At the r2SCAN level, polar orthorhombic (space group No. 29) HfO2 co-substituted with La (6.25% of cation sites) and Gd (6.25% of cation sites) plus compensating O-site vacancies (3.12% of O sites) (0 GPa, one Hf28La2Gd2O62 quasirandom supercell, spatially uniform +P to −P switching, cross-plane oxygen motion through Pbcm) (remark: the same calculation in r2SCAN+rVV10 missed its lab check; real films switch at far lower fields) shows an intrinsic Ec from the steepest slope of the path (forward) of 28.5 MV/cm and an intrinsic coercive field from the maximum slope of the switching path, backward of 17.8 MV/cm.
According to r2SCAN+rVV10, perovskite SrTiO3 with 1 Y for Ti and 1 Nb for Ti in 4 formula units (lowest arrangement found, stress-free, space group P1, pseudocubic axes a ≤ b ≤ c) (remark: this method missed its lab check; the cell is polar, so this may be a frozen ferroelectric's response; omits the quantum motion that keeps real SrTiO3 non-polar) has a soft-mode frequency ωs in the a direction of 231 cm-1, a b-axis soft-mode frequency of 92 cm-1, a wavenumber of the soft transverse optical phonon polarised along c of 72 cm-1, a soft-mode fraction of the ionic dielectric constant along a of 0.20, a relative contribution of the soft mode to the lattice dielectric constant along b of 0.15 and a soft-mode fraction of the ionic dielectric constant along c of 0.16.
According to r2SCAN, a Ga atom (with a share of the trapped electrons; neighbours O at 1.87, 1.94 and 2.11 Å; nearest metal Zn at 2.39 Å; 1.45 Å from the defect) at an O vacancy (charge 0; the missing O was bonded to 1 Ga and 2 Zn; nearest metals Ga at 1.4 Å, Zn at 1.6 Å, Zn at 2.2 Å, Ga at 3.1 Å and Ga at 3.5 Å) in amorphous Ga-Zn-O with Ga:Zn = 1:1 (remark: a learned potential made the glass) has an increase in s-electron count within the atomic sphere relative to the same atom without the defect of 0.14.
According to PBEsol, Mn-substituted polar orthorhombic HfO2 with Mn on 3.12% of cation sites and 1.56% of the O sites vacant to compensate it (0 GPa, one Hf31MnO63 quasirandom supercell, spatially uniform +P to −P switching, cross-plane oxygen motion through Pbcm) (remark: not checked against measurements) has an activation barrier for ferroelectric switching of 161.4 meV per formula unit, an energy of the switched state relative to the initial state, with the dopant sites unchanged of 0.0 meV per formula unit and a spontaneous polarisation along c, taken as half the switched charge of 66.5 μC/cm².
According to PBEsol, Cr interstitial migration in ordered Hf0.5Zr0.5O2 in Pc, No. 7 (an ordered alloy, path: the lowest for long-range travel along one line, charge +3) (remark: a rival form or path lies close; not checked against measurements) has a volume of migration, defined as +∂Em/∂p of -2.6 Å³.
According to r2SCAN, an O atom (bonded to 3 Ga; 3.68 Å from the defect) at an O vacancy holding two H (charge 0; as two H on metals; the missing O was bonded to 3 Ga; nearest metals Ga at 1.7 Å, Ga at 1.9 Å, Ga at 2.1 Å, Ga at 2.9 Å and Ga at 3.2 Å) in Ga2O3 (amorphous) (remark: not checked against measurements; a learned potential made the glass; with the core hole its sign may differ) has an initial-state O 1s core-level shift (CLS) from the mean O binding energy in the defect-free film of 0.40 eV and an initial-state oxygen 1s core-electron binding energy minus that of the same atom without the defect of 0.00 eV.
According to ωB97M-V//ωB97X-D3(BJ), the gas-phase dissociative electron attachment e⁻ + InMe(NiPr2) → InMe + NiPr2⁻ (remark: not checked against measurements) has a thermochemical threshold at 0 K of 0.30 eV.
At the r2SCAN + Boltzmann transport with a constant mean free path level, NaPb3 in Pm-3m, No. 221 (r²SCAN geometry) (remark: not checked against measurements) shows a three-axis average of the transverse orbital MR at a field-mean free path product of 100 T nm of 2.2 %, a three-axis average of the transverse orbital MR at a field-mean free path product of 1000 T nm of 41 %, a longitudinal orbital MR (three-axis average, field × mean free path = 100 T nm) of 1.0 % and a longitudinal orbital MR (three-axis average, field × mean free path = 1000 T nm) of 19 %.